[r2SCAN+rVV10] C₁₆H₂₆Co₂O₄P₂ in #2: m_h at 2° to [100] = 16 m_e, hole mass 3° off the (010) normal = 38 m_e